Simulation summary

Q: What does DFT (PBEsol) give for ordered InTe0.5S0.5(100) surface (Pmn21) (film thickness 6.4 Å)?
A: The theoretical energy gap is 0.41 eV.

Q: What does DFT (PBE) give for the (100) surface of In2AlSb3 (I-4m2) (6.9 Å film)?
A: The mean distance to the closest neighbouring atom is 2.789 angstrom, the distance between the top and bottom atomic planes of the slab is 5.252 angstrom and the shortest interatomic distance is 2.690 angstrom.

Q: What does DFT (PBEsol) give for Te3MoO12 (P4/mmm) (remark: doubtful)?
A: The density of states within about 0.4 eV of the Fermi energy is 0.113 states/eV per atom.

Task: estimate the DFT (PBEsol) result for a mercury atom occupying a gallium lattice site (site 2 of 2) in Ga2AlN3 (P3m1) (1 in every 8 substituted) (remark: doubtful).
Answer: net spin magnetic moment per cell 0.281 μ_B and maximum local spin moment 0.064 μ_B

Task: estimate the DFT (PBEsol) result for a bismuth atom occupying a tin lattice site (next to 4 Si) in Sn2Ge3Si7 (P3m1) (1 in every 6 substituted).
Answer: substitution energy E_sub 1.03 eV

Task: estimate the DFT (r2SCAN) result for neutral antisite molybdenum on the zirconium sublattice in C15 ZrMo2 (Fd-3m) (24-atom host supercell).
Answer: density of states within about 0.4 eV of the Fermi energy 0.610 states/eV per atom

Task: estimate the DFT (r2SCAN) result for HfVO4(110) surface (I41md) (film thickness 7.1 Å).
Answer: net spin moment 0.17 Bohr magnetons per atom

Q: What does DFT (PBEsol) give for a 2D sheet of Sn5GeSi6P12 (remark: doubtful)?
A: The VBM depth below vacuum is 5.56 eV.

Q: What does DFT (PBEsol) give for Hf substituting for Sc in ScZn3 (P63/mmc) (16.7% Hf)?
A: The unit-cell parameter a is 5.798 angstrom, the cell parameter along the c axis is 4.305 angstrom, the average bond length at the dopant site (12 nearest neighbors) is 2.841 angstrom and the ΔV_atom/V_atom is -0.505 %.

Q: What does r2SCAN+rVV10 give for ZrAl (P4/mmm)?
A: The ρλ figure of merit for c-axis transport is 12.87 10⁻¹⁶ Ω m².

Task: estimate the HSE06@PBE result for AlN(10-10) surface (film thickness 16.2 Å).
Answer: theoretical energy gap 4.04 eV
Experiment gives bulk AlN (2H, P63mc) a band gap of 6.2 eV (direct).

Task: estimate the DFT-LDA result for In3GaSe3S (Pm) (remark: doubtful: the gap is so narrow that the bands may be inverted).
Answer: effective mass of electrons 0.05 m_0

Q: What does PET-MAD-S 1.6 (machine-learned potential) give for MgInAl2Si2 (Pmn21)?
A: The polycrystalline shear modulus in the Voigt-Reuss-Hill approximation is 18.94 GPa and the E_VRH is 51.89 GPa.

Task: estimate the DFT (PBEsol) result for NbNO(110) surface (I41md) (film thickness 5.6 Å) (remark: doubtful: it includes the strain energy of another functional's geometry).
Answer: surface energy 1.24 J/m²

Task: estimate the DFT (PBEsol) result for double perovskite MgLa2TiO6(010) surface (film thickness 11.1 Å).
Answer: CBM depth below vacuum 2.87 eV

Task: estimate the DFT-LDA result for SnGe (F-43m).
Answer: density of states within about 0.4 eV of the Fermi energy 0.063 states/eV per atom

Task: estimate the DFT (PBE) result for HfTa2C3(001) surface (Immm) (film thickness 14.4 Å).
Answer: density of states within about 0.2 eV of the Fermi energy 0.295 states/eV per atom

Q: What does PBE+D3(BJ) give for a sheet of Sb2Te3 (Pnma) (1 layer)?
A: The energy of cleavage is 0.46 J/m².

Q: What does PW91 give for the (010) surface of W3MoSi8 (Cmmm) (3.9 Å film)?
A: The density of states within about 0.2 eV of the Fermi energy is 1.135 states/eV per atom.

Q: What does rigid-ion Morse (force field) give for Mg2TiGeO6 (R3)?
A: The polycrystalline shear modulus in the Voigt-Reuss-Hill approximation is 84.61 GPa, the E_VRH is 218.7 GPa, the Γ-point frequency of the computational cell's topmost phonon branch is 830.9 cm^-1, the ΔE_mix vs. R-3 MgGeO3 and R-3 MgTiO3 is 3.220 meV per atom, the ν_H is 0.292 and the aggregate compressional wave velocity V_P is 8.191 km s⁻¹.

Task: estimate the DFT (PBEsol) result for In4GaSbAs4 (Imm2).
Answer: density 5.607 g cm⁻³, mean distance to the closest neighbouring atom 2.583 angstrom, unit-cell parameter a 4.315 angstrom, b lattice parameter 21.46 angstrom, cell parameter along the c axis 6.081 angstrom and mean bond length at the Sb site for 4-fold coordination 2.718 angstrom

Q: What does DFT (PBEsol) give for Hf2TiN3(001) surface (I4/mmm) (film thickness 13.5 Å) (remark: doubtful: it includes the strain energy of another functional's geometry)?
A: The surface energy is 1.55 J/m².

Q: What does DFT (PBEsol) give for ordered Hf0.5Zr0.5H2 (C2/m)?
A: The E_f is -0.72 eV/atom.

Q: What does r2SCAN+rVV10 give for a neutral missing aluminum atom in ordered Al0.75In0.25N (Pm-3m) (32-atom host supercell, chemical potentials taken from the elemental phases) (remark: doubtful: it includes the strain energy of another functional's geometry)?
A: The E_form is 5.69 eV.

Q: What does WC give for K2Zn6O7(110) surface (P42/mnm) (film thickness 7.7 Å) (remark: doubtful: it includes the strain energy of another functional's geometry)?
A: The surface energy is 0.97 J/m².

Task: estimate the DFT-LDA result for Sn2Ge2SeTe3(010) surface (Cm) (film thickness 10.8 Å).
Answer: CBM depth below vacuum 4.38 eV

Task: estimate the DFT (PBE) result for ordered Ga0.5Al0.5N (Cm).
Answer: unit-cell parameter a 16.48 angstrom, b lattice parameter 3.172 angstrom and cell parameter along the c axis 5.139 angstrom

Task: estimate the PBEsol+D3 result for SnSTe (P3m1).
Answer: density of states within about 0.2 eV of the Fermi energy 0.320 states/eV per atom

Task: estimate the DFT (PBEsol) result for B3NP2(100) surface (Imm2) (film thickness 6.0 Å).
Answer: surface energy 1.39 J/m²

Q: What does DFT (PBEsol) give for BeTiCTe (R3m)?
A: The density of states within about 0.4 eV of the Fermi energy is 0.595 states/eV per atom.

Q: What does PET-MAD-S 1.6 (machine-learned potential) give for Hf2Zr4CN5 (C2/m)?
A: The aggregate shear-wave velocity V_S is 3.939 km s⁻¹ and the Debye temperature from elastic wave velocities is 564.9 K.

Task: estimate the PBE+D3(BJ) result for a 2D sheet of NbWSe4 (Cm) (thickness 1 layer).
Answer: density of states within about 0.2 eV of the Fermi energy 0.595 states/eV per atom